When GeSi9 in #119 is calculated with HSE, the formation energy is 0.01 eV/atom.

We ran r2SCAN+rVV10 on K3SbTe4 in #217 and found that its formation energy is -0.81 eV/atom.

We ran GGA-PBEsol on SrCa3Pd in #123 (wavelength: 633, thickness: 10) and found that its chroma C* is 9, its share of sunlight that a flat surface absorbs is 34 %, its transmittance of daylight through a film 10 nm thick is 56 %, its width of the hyperbolic range of photon energy is 0.00 eV, its contrast of the reflectance between polarisations at 633 nm is 5 points and its mean absorption of a small sphere in water from 400 to 700 nm is 56.7 μm² per μm³.

We ran r2SCAN+rVV10 on KZr3AsS4 in #51 (wavelength: 633, thickness: 10) and found that its yellowness b* is -11, its chroma C* is 12, its share of sunlight that a flat surface absorbs is 69 %, its transmittance of daylight through a film 10 nm thick is 66 %, its width of the hyperbolic range of photon energy is 0.20 eV and its contrast of the reflectance between polarisations at 633 nm is 3 points.

We ran GGA-PBE on SrPd2Si2 in #139 and found that its net magnetic moment is 0.00 μB/atom.

We ran optB86b-vdW on GeBrCl4 in #147 and found that its density is 2.28 g/cm³ and its energy above competing phases is 72 meV/atom.

We ran r²SCAN on FeGeS in P21/c (remark: without LO-TO splitting) and found that its highest zone-center phonon frequency is 419 cm-1.

When HfCu in #221 is calculated with r²SCAN, the largest atomic moment is 0.33 μB, the magnetisation is 0.25 T, the size of the spin polarisation at Fermi level is 25 % and the lead of parallel spins over the best other order is 39 meV per magnetic atom.

We ran QSGW on RbTlBi2S4 in P2/m and found that its least direct gap by QSGW is 1.82 eV.

When YZnSi in P63/mmc is calculated with r2SCAN+rVV10, the volume is 19.4 Å³/atom.

When HoTcB2 in Pnma is calculated with a learned potential, Reuss's bound at 300 K, on a structure that the potential relaxed and DFT didn't, the Reuss bulk modulus at 300 K by a learned potential is 194 GPa.

We ran r2SCAN+rVV10 on FrCl3 in R-3m and found that its theoretical least direct gap is 2.89 eV.